amorphous In-Ga-Zn oxide (In:Ga:Zn = 3:2:1), O atom (bonded to 2 In and 1 Ga at 1.90 to 2.13 Å), defect-free, quenched sample 5 | r2SCAN meta-GGA (remark: such values missed their lab check; a learned potential made the glass) | quadrupole coupling C_Q of ¹⁷O 5.11 MHz | field-gradient asymmetry η 0.36
protolytic elimination of CH3OH from Ta(CH3O)5 + N2H4 to form Ta(NH2NH)(CH3O)4 in the gas phase | r2SCAN-D4//ωB97X-D3(BJ) (remark: the same calculation in ωB97M-V missed its lab check on transition metals' reaction enthalpies) | reaction enthalpy at 298 K 32.4 kJ/mol